Simulation summary

compound & space group & system & method & remark & result \\
\hline
Gd$_2$O$_2$Te & I4/mmm & lattice parameters set to La$_2$O$_2$Te values & DFT (PBE) & - & mean nearest-neighbour (NN) spacing 2.603 Å; mean distance between the gadolinium site and the 4 closest atoms 2.338 Å \\
Ba2SnTiO6 & Fm-3m & at 3 GPa & DFT (PBEsol) & doubtful; without LO-TO splitting & top zone-centre optical mode 763 cm-1 \\
Ta$_5$W$_2$C$_7$ & R$\bar{3}$m & at 5 GPa & r2SCAN meta-GGA & - & relative volume change -1.382 % \\
cubic Ba$_2$BiTaO$_6$ & - & under biaxial strain of +0.5% in the (110) plane & DFT (PBEsol) & - & theoretical density 7.932 g cm⁻³; mean nearest-neighbour (NN) spacing 2.228 Å; smallest first-neighbour distance of bismuth 2.309 Å; longest center-to-vertex distance in the Bi coordination polyhedron 2.323 Å; (110) out-of-plane strain -0.478 % \\
MgIn & P$\bar{6}$m2 & - & CHGNet 0.3.0 (machine-learned potential) & - & lowest Γ-point phonon frequency excluding acoustic modes (imaginary reported as negative) 60.16 cm-1 \\
ordered Si$_{0.5}$Ge$_{0.3}$Sn$_{0.2}$ & R3m & under biaxial strain of -0.75% in the (0001) plane & MACE-MPA-0 (machine-learned potential) & - & volume 23.6 Å³/atom \\
Ti2WAl5 & Pmm2 & - & DFT (PBEsol) & - & volume 15.4 Å³/atom \\
Nb$_2$MoRu$_9$ & P4/mmm & - & DFT (PBE) & - & near-Fermi-level density of states (DOS, window half-width ≈ 0.4 eV) 1.063 states/eV per atom \\